Simulation summary

| Formula | Space group | Theory | Average volume per atom [Å3/atom] |
|---|---|---|---|
| monoclinic Sr₂ZnNAs | No. 11 | PET-OMAD-S (machine-learned potential) | 22.0 |